Calculated properties

## intermetallic W₂NiCuAl₄ [P4/mmm], ε_biax = +0.8% in the (001) plane
GGA-PBEsol results
density of states within about 0.2 eV of the Fermi level: 0.747 states/eV per atom
energy relative to the unstrained cell: 0.866 meV/atom
mean in-plane stress, positive in tension: 1.623 GPa